First-principles data

compound & space group & theory & calculated direct band gap [eV] \\
\hline
rhombohedral BiCl6Rb & No. 166 & r2SCAN & 0.856 \\